First-principles data

Task: estimate the rev-vdW-DF2 result for the reaction Co(CO)3(NO)* → Co(CO)3* + NO* on Si-terminated CoSi2(111) precovered with 5.4 Co per nm² (1.12 nm² cell) (remark: this method missed its lab check on clean surfaces' barriers; an adsorbed state may be short-lived; it may split as it lands).
Answer: ETS − EIS, with the adsorbed reactant as initial state 0.75 eV

Task: estimate the ωB97X-D3(BJ) result for Cu(Me-amd) + O → Cu(CH3NC(CH2)NCH3) + OH in the gas phase (Me-amd: N,N'-dimethylacetamidinate).
Answer: Hirshfeld charge of Cu in the first product 0.38 e, r(O–H) for the bond formed in the second product 0.98 Å, MBO of the newly formed O–H bond in product 2 0.99 and Hirshfeld atomic charge of O in the second reaction product -0.17 e

Q: What does DFT-r2SCAN give for a vacancy–H defect pair (V_Hf–H_i) in monoclinic HfO2 (net spin 0 μB at charge +1 and 1 μB at charge 0, in a metastable form at charge 0) (remark: the carrier changes its orbital on the way; one vibration describes it poorly; from an extrapolated curve; such barriers missed their lab check, and real ones can be far lower)?
A: The Eb,n (classical, CC diagram, q = +1 before capture) is 0.00 eV.

Q: What does DFT-r2SCAN give for Ga_i near the a-HfO2/a-In3GaZn2O8 interface (0.1 Å into the amorphous HfO2 from interface 2, bonded to 5 O at charge +3) (remark: one site in one model; shallow levels aren't counted; includes a wider rearrangement of the stack)?
A: The stable charge state q for any EF in the a-In3GaZn2O8 gap is 3 e.